DFT results

r2SCAN meta-GGA run on BiReO4 (Cmcm), (100) surface finished: E_surf = 1.07 J/m2
r²SCAN+U run on Cr1 Ga1 O6 Te1 (P42nm), gap: HSE06, wavelength: 589, thickness: 500 finished: calculated Kane energy E_P of the lowest direct interband transition = 0.00 eV